crystal	symmetry	case	theory	remark	result
orthorhombic HfGeO₄	Cmmm	Sb-on-Ge substitution (SbGe), -0.8% biaxial strain in the (010) plane (indexed on the ordered cell), 1 in 4	PBE	doubtful: it includes the strain energy of another functional's geometry	substitution energy 2.1 eV
tetragonal HfZrSiGeO₈	I4̄m2	-	PBE	-	volume 12 Å³/atom
wilkmanite (Ni₃Se₄)	-	(001) surface, film thickness 15.8 Å	PBEsol	-	surface energy 1.0 J/m2
rhombohedral Al₅N₂P₂As	R3m	(112̄0) surface, film thickness 7.1 Å	SevenNet-0 (machine-learned potential)	-	surface energy 0.4 J/m2